{"compound": "Sr2Cr(CO3)F5", "space_group": "P21/c", "method": "r2SCAN+U", "mean electron effective mass [electron masses]": 32.00}
{"compound": "Hf6FeAl2", "space_group": "P-62m", "method": "r2SCAN meta-GGA", "states at the Fermi level [per eV per atom]": 0.88}